First-principles data

MnAg7 (Fm-3m) by DFT-r2SCAN → maximum atomic magnetic moment μ_max 4.42 Bohr magnetons, spontaneous magnetization 0.00 T, spin polarization ratio at the Fermi energy (absolute value) 0.00 %, energy gain of the FM state over the most stable alternative spin configuration -39 meV per magnetic atom
Ca2MgTe3 (P2/m) by r²SCAN+rVV10 → formation enthalpy -1.6 eV/atom
Ga2SbTe (P-3m1) by r²SCAN+rVV10 → calculated bandgap 0.1 eV
La3Y9Sc7Ga12SbO48 (R3) by DFT-r2SCAN → formation enthalpy -3.1 eV/atom